Simulation summary

compound	symmetry	theory	result
IrPtCu3Al5	P4mm, No. 99	MACE-MPA-0 (machine-learned potential)	elastic constant C44 79.20 GPa; ν_H 0.400
Ag7Pd2	I4/mmm, No. 139	EAM (force field)	volume per atom 16 Å3/atom